GFN1-xTB (tight binding) predicts that SiGe (space group P-3m1) (+2.4% biaxial strain in the (11-20) plane, other dimensions held) has a frequency of the lowest Γ-point optical mode (negative values denote imaginary frequencies) of 74.34 1/cm.